DFT results

Task: estimate the PBEsol result for ScAgZn2 (F-43m, No. 216) (remark: without LO-TO splitting).
Answer: maximum zone-center phonon frequency (no LO-TO splitting) 241 cm^-1

Task: estimate the HSE06 result for Co incorporated on the Ni sublattice in InNiSn (F-43m, No. 216) (1/8 substitution).
Answer: D(E) averaged from about 0.4 eV below to about 0.4 eV above EF 0.313 states/eV per atom

Q: What does HSE06 give for a neutral Sb-on-In antisite (next to 3 As and 1 Sb) in In3Al3As4Sb2 (Cm) (36-atom cell)?
A: The calculated width of the largest electronic gap close to EF is 0.397 eV and the calculated highest occupied to lowest unoccupied eigenvalue gap is 0.397 eV.

Task: estimate the r2SCAN+SOC result for Rb incorporated on the Ba sublattice in BaAuGe (P6_3/mmc, No. 194) (25% Rb substitution).
Answer: D(E) averaged from about 0.4 eV below to about 0.4 eV above EF 0.679 states/eV per atom

Task: estimate the HSE06 result for a neutral Mg vacancy in MgPd4Sb (C2/m, No. 12) (36-atom host supercell, chemical potentials taken from the elemental phases) (remark: doubtful: it includes the strain energy of another functional's geometry).
Answer: E_f 2.16 eV

Q: What does r²SCAN give for Lu5Ge3O (P6_3/mcm, No. 193)?
A: The D(E) averaged from about 0.4 eV below to about 0.4 eV above EF is 0.319 states/eV per atom.

Q: What does r2SCAN50 give for rock-salt scandium nitride?
A: The calculated width of the largest electronic gap close to EF is 3.550 eV and the calculated highest occupied to lowest unoccupied eigenvalue gap is 3.550 eV.
Measurements on it find a band gap of 0.9 eV.

Task: estimate the PBEsol result for Pb4SSe2Te (C2/m, No. 12) (remark: doubtful).
Answer: hole effective mass mh* harmonically averaged over directions 0.110 mₑ